DFT results

Crystal & Space group & Case & Theory & Result & experiment \\
\hline
Ga$_6$InP$_5$As$_2$ & R3m, no. 160 & - & GFN1-xTB (tight binding) & Hill shear modulus 33.75 GPa; Hill Young's modulus E$_H$ 86.53 GPa; elastic stiffness c11 115.5 GPa; elastic stiffness c12 42.95 GPa; elastic stiffness c13 36.82 GPa; elastic stiffness c33 130.8 GPa & - \\
SrSe & P6$_3$/mmc, no. 194 & on the lattice of SrTe & RS-DDH & calculated band gap 3.18 eV & unstrained SrSe (NaCl type, Fm-3m): optical gap 3.73 eV (300 K, absorption edge) \\